Task: estimate the r²SCAN result for the (10-10) surface of Zr15WN16 (space group P-6m2).
Answer: surface energy 2.10 J/m²

Q: What does r²SCAN give for the (10-10) face of dipotassium tetratungstate (K2W4O13) (space group P-3)?
A: The surface energy is 0.66 J/m².

Q: What does r²SCAN give for the Cu2CdGeTe2S2(001) surface (space group C2)?
A: The surface energy is 0.40 J/m².

Q: What does r2SCAN+rVV10 give for the Cu4Zn(103) surface (space group I4/mmm)?
A: The surface energy is 1.83 J/m².

Task: estimate the r2SCAN+rVV10 result for the Sr2LaSbS2(01-11) surface (space group P-3m1) (remark: perhaps lowered by a distortion).
Answer: surface energy 0.77 J/m²

Task: estimate the r²SCAN result for the (001) surface of ZrVGe (space group P4/nmm).
Answer: surface energy 2.07 J/m²

Task: estimate the r2SCAN+rVV10 result for the (010) surface of Al2SbAs (space group Pmn21).
Answer: surface energy 0.80 J/m²

Q: What does r²SCAN give for the wolframite-type scandium orthotantalate(110) surface?
A: The surface energy is 1.35 J/m².

Q: What does r²SCAN give for the Hf6Pd16Ga7(111) surface (space group Fm-3m)?
A: The surface energy is 1.63 J/m².

Q: What does GGA-PBEsol give for the HfRe(331) surface (space group Fd-3m)?
A: The surface energy is 2.45 J/m².

Q: What does r²SCAN give for the VMo2Si6(201) surface (space group C222)?
A: The surface energy is 2.09 J/m².

Q: What does r2SCAN+rVV10 give for the (10-1) surface of Ag11GaMoAs3Se16 (space group Pm)?
A: The surface energy is 0.26 J/m².

Q: What does r²SCAN give for the (01-15) surface of SmMoN3 (space group R3c) (remark: may be polar)?
A: The surface energy is 1.55 J/m².

Q: What does r²SCAN give for the V9Mn8Fe2(110) surface (space group I4/mmm)?
A: The surface energy is 2.30 J/m².

Task: estimate the r²SCAN result for the (0001) surface of Sc2Zr3Pb2B8 (space group P-6m2).
Answer: surface energy 0.42 J/m²

Task: estimate the r²SCAN result for the Cs16Rb8La8H4OF42(-111) surface (space group P1) (remark: perhaps lowered by a distortion).
Answer: surface energy 0.26 J/m²

Task: estimate the r2SCAN+rVV10 result for the (001) face of LuMg2O2(BO3) (space group Pbam).
Answer: surface energy 1.40 J/m²

Task: estimate the r²SCAN result for the (021) surface of Na7CuGa8Si16O48 (space group C2).
Answer: surface energy 0.86 J/m²

Q: What does r²SCAN give for the (001) surface of Sc7Ti22TaW3N33 (space group Cm)?
A: The surface energy is 2.05 J/m².

Task: estimate the r²SCAN result for the La3AlN(11-20) surface (space group P63/mmc).
Answer: surface energy 1.02 J/m²

Task: estimate the r²SCAN result for the Ti6Ru7Be(40-41) surface (space group R-3).
Answer: surface energy 2.94 J/m²

Task: estimate the GGA-PBEsol result for the RbBa7Sc4Nb4O24(100) surface (space group P-43m).
Answer: surface energy 0.98 J/m²

Task: estimate the r²SCAN result for the MnGa3O6(001) surface (space group P-1).
Answer: surface energy 0.59 J/m²

Task: estimate the r²SCAN result for the (111) surface of Gd2Ti2O7 (space group Fd-3m).
Answer: surface energy 1.25 J/m²